DFT results

compound	case	method	remark	base-10 logarithm of the desorption rate constant in s⁻¹ at 200 °C	base-10 logarithm of the desorption rate constant in s⁻¹ at 300 °C	base-10 logarithm of the desorption rate constant in s⁻¹ at 400 °C
Al(CH3)3 adsorbed on Ru(10-15)	-	detailed balance with unit sticking on RPBE//rev-vdW-DF2	the same calculation in rev-vdW-DF2 missed its lab check on binding energies; some starts fell apart, so it may be short-lived	1.7	4.5	6.3
atomic Br adsorbed on Mo(111)	-	detailed balance with unit sticking on r2SCAN+rVV10//rev-vdW-DF2	the same calculation in rev-vdW-DF2 missed its lab check on binding energies	-31.6	-23.7	-18.1
adsorbed TiF<sub>3</sub> on Al-terminated Al<sub>3</sub>Ti(110)	-	detailed balance with unit sticking on rev-vdW-DF2	this method missed its lab check on binding energies	-7.6	-3.1	0.0
CH<sub>3</sub>NCH<sub>2</sub>/MoSi<sub>2</sub>(110) (tetragonal phase, Mo/Si-terminated)	-	detailed balance with unit sticking on RPBE//rev-vdW-DF2	the same calculation in rev-vdW-DF2 missed its lab check on binding energies	8.0	9.8	11.0
N<sub>2</sub> adsorbate on Ir(111)	-	detailed balance with unit sticking on rev-vdW-DF2	this method missed its lab check on binding energies	9.5	10.5	11.2
atomic Cl adsorbed on Al-terminated RuAl(100)	-	detailed balance with unit sticking on r2SCAN+rVV10//rev-vdW-DF2	the same calculation in rev-vdW-DF2 missed its lab check on binding energies	-30.5	-22.7	-17.3
AlCl2F on Al-terminated γ-TiAl(110)	-	detailed balance with unit sticking on r2SCAN+rVV10//rev-vdW-DF2	the same calculation in rev-vdW-DF2 missed its lab check on binding energies; the slab's lower magnetic state isn't used	-6.8	-2.7	0.2
CoCp(CO)2 adsorbed on Si-terminated CoSi2(111)	-	detailed balance with unit sticking on optB88-vdW//rev-vdW-DF2	the same calculation in rev-vdW-DF2 missed its lab check on binding energies	5.0	7.3	8.9
SiI<sub>3</sub>OCH(CH<sub>3</sub>)<sub>2</sub> on (131)-oriented C54 TiSi<sub>2</sub> with a mixed Si/Ti terminating layer (crystal axes chosen so that a < b < c)	-	detailed balance with unit sticking on RPBE//rev-vdW-DF2	the same calculation in rev-vdW-DF2 missed its lab check on binding energies; an adsorbate has partly split; some starts fell apart, so it may be short-lived	9.5	11.0	12.0
Al(Me-amd)(CH3)2 adsorbed on Cu(111)	Me-amd: N,N'-dimethylacetamidinate	detailed balance with unit sticking on r2SCAN+rVV10//rev-vdW-DF2	the same calculation in rev-vdW-DF2 missed its lab check on binding energies	6.3	8.7	10.4